Computed values

## B2 RuHf [Pm-3m]
rSCAN results
single-crystal elastic constant C44: 85.58 GPa
Poisson's ratio (Voigt–Reuss–Hill average): 0.282
polycrystalline longitudinal sound velocity: 5.061 km s⁻¹
transverse wave speed cT in a polycrystalline solid: 2.787 km s⁻¹
θD from the mean sound velocity: 361.5 K

## zinc germanium nitride [R-3m]
PET-OMat-S (machine-learned potential) results
single-crystal elastic constant C44: 23.36 GPa
Poisson's ratio (Voigt–Reuss–Hill average): 0.341
polycrystalline longitudinal sound velocity: 6.378 km s⁻¹
transverse wave speed cT in a polycrystalline solid: 3.132 km s⁻¹
θD from the mean sound velocity: 488.4 K

## ordered Sr2AlTa0.5Nb0.5O6 [I4/mmm]
MACE-MPA-0 (machine-learned potential) results
single-crystal elastic constant C44: 99.20 GPa

## AuZn3 [Pm-3m]
PW91 results
single-crystal elastic constant C44: 40.43 GPa
Poisson's ratio (Voigt–Reuss–Hill average): 0.368
polycrystalline longitudinal sound velocity: 4.154 km s⁻¹
transverse wave speed cT in a polycrystalline solid: 1.897 km s⁻¹
θD from the mean sound velocity: 258.9 K

## fcc silver
PBE+D3(BJ) results
single-crystal elastic constant C44: 53.04 GPa
Poisson's ratio (Voigt–Reuss–Hill average): 0.360
polycrystalline longitudinal sound velocity: 3.857 km s⁻¹
transverse wave speed cT in a polycrystalline solid: 1.804 km s⁻¹
θD from the mean sound velocity: 235.7 K
experiment: C44 46 GPa (fcc, single crystal), Poisson's ratio 0.38 (fcc), longitudinal speed of sound 3.6 km/s (approximate), transverse speed of sound 1.61 km/s (isotropic), Debye temperature 215 K (representative value)

## Cd2Mg5O7 [I4/mmm]
SevenNet-0 (machine-learned potential) results
single-crystal elastic constant C44: 68.53 GPa

## gallium arsenide [P63mc], same cell size and shape as InAs
DFT (LDA) results
remark: doubtful
single-crystal elastic constant C44: 27.88 GPa
Poisson's ratio (Voigt–Reuss–Hill average): 0.015
polycrystalline longitudinal sound velocity: 3.765 km s⁻¹
transverse wave speed cT in a polycrystalline solid: 2.642 km s⁻¹
θD from the mean sound velocity: 283.4 K
experiment: unstrained GaAs (F-43m): longitudinal speed of sound 5.09 km/s (298 K), transverse speed of sound 3.35 km/s (300 K); unstrained GaAs (sphalerite, F-43m): Poisson's ratio 0.29; unstrained GaAs (zincblende, F-43m): Debye temperature 344 K (300 K)

## Pd2CoFe9 [P4/mmm]
EAM (force field) results
single-crystal elastic constant C44: 110.7 GPa
Poisson's ratio (Voigt–Reuss–Hill average): 0.326
polycrystalline longitudinal sound velocity: 5.573 km s⁻¹
transverse wave speed cT in a polycrystalline solid: 2.829 km s⁻¹
θD from the mean sound velocity: 411.6 K